With SevenNet-0 (machine-learned potential), we obtain for FeGeSi (Ima2, orthorhombic) (remark: without LO-TO splitting) a highest-frequency Γ mode without LO–TO splitting of 206 cm^-1.
With rev-vdW-DF2, we obtain for GaScAlBN4 (Aem2) (remark: doubtful) a harmonic mean of the directional hole effective masses of 0.924 m0.